DFT (PBEsol) run on polar orthorhombic (Pca21) HfO2 with N on 3.12% of the anion sites and compensating vacancies on 1.56% of the O sites, (111) film at 0% biaxial strain, Hf32O61N2 cell (remark: not checked against measurements) finished: lattice constant a = 5.235 Å, lattice constant b = 5.019 Å, lattice constant c = 5.058 Å
DFT (r2SCAN) run on InAs [F-43m, cubic], embedded four-layer slab with hexagonal stacking on (111), both faces together finished: expansion normal to the fault = 0.036 Å, step in an electron's potential energy across the fault (going towards the cation face) = 0.047 eV
B2GP-PLYP-D3(BJ)//ωB97X-D3(BJ) run on reaction BH2Br(g) + e⁻ → BH2⁺(g) + Br(g) + 2e⁻ (remark: not checked against measurements) finished: thermochemical threshold energy at 0 K = 12.67 eV
r2SCAN+rVV10 run on OH adsorbed on the clean Rh(111) surface, coverage 1.01 per nm², intact finished: shortest bond from adsorbate O to surface Rh = 2.12 Å, largest change in O-H bond length on adsorption = -0.010 Å
r2SCAN+rVV10 run on amorphous InGaZnO4 surface with an OH density of 6.9 nm⁻², inhibitor layer of butanethiol (bound by BuSH + OH* → C4H9S* + H2O), 1.16 nm² cell (remark: this method missed its lab check on layers' densities and losses; one patch of a glass that a learned potential made; the slab has a lower form) finished: reaction energy per added molecule (from 0 to 0.9 per nm²) = -0.80 eV, reaction energy per added molecule (from 0.9 to 1.7 per nm²) = -0.59 eV, reaction energy per added molecule (from 1.7 to 2.6 per nm²) = -0.56 eV, reaction energy per added molecule (from 2.6 to 3.4 per nm²) = -0.54 eV, reaction energy per added molecule (from 3.4 to 4.3 per nm²) = -0.18 eV, reaction energy per added molecule (from 4.3 to 5.2 per nm²) = -0.11 eV
r2SCAN on HSE06 geometries run on diamond cubic Si [Fd-3m, cubic], pair made of Au on a lattice site and B on a lattice site, charge 0, spin 1, about C1 symmetry, nucleus: Si with 4 Si at 2.35 to 2.39 Å, 3.6 Å from the atom with the most spin (remark: the ground state is unsure) finished: net spin on the atom (in its Voronoi cell) = 0.046 electrons
r2SCAN+rVV10 run on unsupported (100) nanosheet comprising 8 cationic layers of t-ZrO2 (P42/nmc), indexed on a 3.6 × 3.6 × 5.2 Å cell, at -3% biaxial strain, bare (remark: not checked against measurements; the film left that phase as it relaxed, and what it became depends on the search) finished: excess stress per face along the cell's 5.05 Å edge (positive if tensile) = 3.86 N/m, excess stress per face perpendicular to the cell's 5.05 Å edge (positive if tensile) = 14.48 N/m, magnitude of the shear excess stress per face along the cell's 5.05 Å edge = 0.02 N/m
ωB97M-V//ωB97X-D3(BJ) run on RuClBr⁻ + Cl dissociation channel of isolated RuCl2Br⁻ (remark: not checked against measurements) finished: dissociation energy at 0 K = 3.41 eV
hybrid DFT (HSE06) run on interstitial H near the a-SiO2/a-InGaZnO4 interface (model 2), 0.9 Å into the amorphous SiO2 from interface 2, bonded to 1 O at charge +1, bonded to 1 Zn at charge -1 (remark: one site in one model; one charge is only metastable; its depth differs with its charge; this method missed its lab check; includes rebonding) finished: mass-weighted displacement ΔQ between the charge states (+1/-1) = 14.9 amu^½ Å
transition-state theory on r2SCAN+rVV10 run on amorphous HfO2 surface with an OH density of 6.7 nm⁻², reaction O-H* + Hf(NEtMe)4 → O-Hf(NEtMe)3* + HNEtMe (Hf(NEtMe)4 = tetrakis(ethylmethylamido)hafnium) at a full inhibitor layer of trimethoxy(propyl)silane (bound by Si(nPr)(OMe)3 + H* → SiC5H13O2* + CH4O; 2.5 per nm²), less one molecule per cell,, 1.19 nm² cell, gas at 10 Pa (remark: not checked against measurements; crowded by its periodic images; one patch of a glass that a learned potential made; with estimated vibrations) finished: log10 of the net rate per site in s⁻¹, ignoring competing reactions (150 °C) = -10.4, log10 of the net rate per site in s⁻¹, ignoring competing reactions (250 °C) = -9.6, log10 of the net rate per site in s⁻¹, ignoring competing reactions (350 °C) = -9.1
DFT-LDA run on tetragonal (P42/nmc) ZrO2 with Nb on 12.5% of the cation sites and compensating vacancies on 3.12% of the cation sites, stress-free, one quasi-random Zr27Nb4O64 cell (remark: the same calculation in r2SCAN+rVV10 missed its lab check) finished: mean static permittivity (at fixed strain) = 46.3, lowest principal static permittivity (at fixed strain) = 21.9, middle principal static permittivity (at fixed strain) = 50.5, highest principal static permittivity (at fixed strain) = 66.5
r2SCAN+rVV10 run on layered hexagonal (held flat) AlN with B on 16.7% of the cation sites, clamped to the wurtzite phase's (0001) plane at -1% biaxial strain, one quasi-random Al40B8N48 cell (remark: not checked against measurements) finished: energy relative to the wurtzite film = 402.7 meV per formula unit